Calculated properties

We ran r²SCAN on tetragonal TaAu3 (space group P4/mmm) and found that its ρ(300 K) is 12.2 μΩ-cm.
When YMgPd6 (space group P4/mmm) (on the lattice of CaMgPd6) is calculated with r²SCAN, the ρ(300 K) is 18.2 μΩ-cm.